DFT results

When a neutral P-on-In antisite (next to 1 N) in In2NP (R3m) (28-atom cell, from the pure elements) is calculated with r²SCAN, the defect formation energy is 0.01 eV. We ran LDA on a neutral Ru-on-Ir antisite (next to 7 Al and 1 Ru) in MoRu2Ir2Al4 (P3m1) (36-atom cell, from the pure elements) (remark: doubtful: it includes the strain energy of another functional's geometry) and found that its defect formation energy is 1.21 eV. We ran WC on a V_Te⁰ center (next to 3 Cd and 1 Zn) in CdZnTe2 (R3m, no. 160) (28-atom supercell, referenced to the pure elements) (remark: doubtful: it includes the strain energy of another functional's geometry) and found that its defect formation energy is 2.47 eV. We ran r²SCAN on a neutral C vacancy in CaCH2O3Cl (C2/m) (32-atom cell, from the pure elements) (remark: doubtful: it includes the strain energy of another functional's geometry) and found that its defect formation energy is 3.49 eV.